tetragonal PbTiO3(210) with a tetragonal MgSiAs2(001) overlayer / r2SCAN+rVV10 with HSE06 band edges / valence-band offset (MgSiAs2 minus PbTiO3): 1.08 eV / conduction-band offset (MgSiAs2 minus PbTiO3): -0.02 eV
Be/O-terminated diamond(001) stack / r²SCAN / interface energy per unit area: -5.11 J m-2
Pt(001)/MoO3(100) interface / r2SCAN+rVV10 with HSE06 band edges / electron barrier height: 0.39 eV
BeSi3/a-Al2O3 interface / r2SCAN with HSE06 band edges (remark: a learned potential made the glass; doubtful) / hole barrier height: 4.60 eV
Pb(001)/WC-terminated W2C(110) interface / r2SCAN+rVV10 / W_sep: 1.93 J m-2 / wetting angle θ: 0 ° / interfacial separation: 1.78 Å
tetragonal InGaSb2(001) [zincblende (100)] with a hexagonal PrBr3(11-20) overlayer / r2SCAN+rVV10 with HSE06 band edges (remark: 4f levels left out) / valence-band offset (PrBr3 minus InGaSb2): -3.48 eV / conduction-band offset (PrBr3 minus InGaSb2): 0.71 eV
Ni2Ge/Si(110) stack / r²SCAN / interface energy per unit area: 0.10 J m-2
Pa-3 SrN2O6(110) on P-4m2 CdZnTe2(100) [zincblende (110)] / r2SCAN+rVV10 / W_sep: 0.31 J m-2 / shortest film–substrate distance: 2.39 Å / interface dipole: -0.08 eV
pyroxene-type BiGaO3(001) with a cubic GaAs(110) overlayer / r2SCAN+rVV10 with HSE06 band edges / valence-band offset (GaAs minus BiGaO3): 2.29 eV / conduction-band offset (GaAs minus BiGaO3): 0.66 eV
tetragonal Ir3Si(001)/tetragonal SrTiN2(001) interface / r2SCAN+rVV10 with HSE06 band edges (remark: this method failed a lab check: a barrier's change between two metals on one substrate) / electron barrier height: 0.18 eV / hole barrier height: 1.74 eV
α-Ti2Se(010)/tetragonal Ba2ZnN2(101) interface / r2SCAN+rVV10 (remark: this method failed a lab check: work of separation) / W_sep: 1.66 J m-2
Zr3Fe on ZnO(000-1) / r²SCAN / interface energy per unit area: -4.69 J m-2
InxGa1−xAs (x = 0.4375)/In0.375Al0.625As0.9375P0.0625 heterostructure, strained to InP (001) / HSE06 with spin–orbit coupling / conduction-band offset (In0.375Al0.625As0.9375P0.0625 minus In0.4375Ga0.5625As): 0.693 eV / valence-band offset (In0.4375Ga0.5625As minus In0.375Al0.625As0.9375P0.0625): 0.325 eV / calculated E_g(In0.4375Ga0.5625As): 0.627 eV / calculated E_g(In0.375Al0.625As0.9375P0.0625): 1.646 eV
Fm-3m Ca(100) on Pnma Ba3GeO(010) / r2SCAN+rVV10 / shortest film–substrate distance: 2.25 Å / interface dipole: 1.41 eV
P63/mmc Ta4AlC3(0001) on F-43m BP(111)B / r2SCAN+rVV10 / shortest film–substrate distance: 2.40 Å / interface dipole: 0.10 eV
Zr5Ge3 on InGaP2(001) / r2SCAN with HSE06 band edges (remark: this method failed its lab check) / electron barrier height: 0.79 eV / hole barrier height: 0.95 eV
MoSi2/Si(110) stack, with Zn segregated at the interface / r2SCAN with HSE06 band edges (remark: this method failed its lab check) / electron barrier height: 0.61 eV / hole barrier height: 0.51 eV
cubic ZnSe(110) with a tetragonal AlInAs2(100) [zincblende (110)] overlayer / r2SCAN+rVV10 with HSE06 band edges (remark: not checked against measurements) / valence-band offset (AlInAs2 minus ZnSe): 0.96 eV / conduction-band offset (AlInAs2 minus ZnSe): 0.02 eV
amorphous SiO2/largely crystalline HfO2 with an oxide layer of 50% Li and 50% Sc / r²SCAN (remark: a learned potential made the glass) / threshold voltage shift: -0.654 V / thickness increment Δt: 1.522 Å / per-cation energy referenced to the corresponding crystalline oxide: -0.225 eV
Pm-3m Ti3AlN(110) on I-43d Sc4C3(110) / r2SCAN+rVV10 / shortest film–substrate distance: 2.05 Å
junction between the In0.5Al0.5P layer and the underlying (001)-oriented In0.5Ga0.5P / HSE / valence-band offset (In0.5Al0.5P minus In0.5Ga0.5P): -0.23 eV / conduction-band offset (In0.5Al0.5P minus In0.5Ga0.5P): 0.28 eV
rhombohedral Al2O3(0001) with a TiSi2-type RuAl2(001) overlayer / r2SCAN+rVV10 with HSE06 band edges / valence-band offset (RuAl2 minus Al2O3): 4.52 eV / conduction-band offset (RuAl2 minus Al2O3): -3.08 eV
tetragonal Sn(110)/trigonal ZrS2(0001) interface / r2SCAN+rVV10 (remark: this method failed a lab check: work of separation) / W_sep: 0.40 J m-2
BiI3 on PtSTe / r2SCAN+rVV10 / binding energy between the layers: 11.03 meV/Å^2 / interlayer spacing: 3.848 Å / interface dipole: 0.008 eV